DFT results

With r2SCAN+rVV10, we obtain for In2PoSe2 (I41md) a normalized first moment of the occupied Se 4p projected density of states about the VBM of -2.42 eV.
With r2SCAN+rVV10, we obtain for BaAgTaSe4 (P21/m) a normalized first moment of the occupied Se 4p projected density of states about the VBM of -2.28 eV.
Calculations on Tl2AgI3 (R-3) with r2SCAN+rVV10 yield a normalized first moment of the occupied I 5p projected density of states about the VBM of -1.62 eV.
With r2SCAN+rVV10, we obtain for KBiZn2Cl8 (R-3) a normalized first moment of the occupied Zn 3d projected density of states about the VBM of -5.34 eV, a number of electrons in occupied 3p states per Cl atom of 5.6 and a normalized first moment of the occupied Cl 3p projected density of states about the VBM of -1.87 eV.